DFT results

Within DFT-LDA, CaGe (Cmcm) (remark: doubtful) is found to have an average Fermi velocity of 3.826 10⁵ m/s.
Within DFT (PBEsol), K2Sn2Se5S (P1) is found to have a conduction-band effective mass of 0.50 mₑ.
Within PBE0, CsCl2 (C2/m) (same cell size and shape as CsBr2) is found to have a calculated smallest direct gap of 5.003 eV.
Within DFT (PBEsol), Mg2CdZn2S5 (I-4m2) (ε_biax = +3% in the (001) plane, all other strains zero) is found to have an ε_s of 9.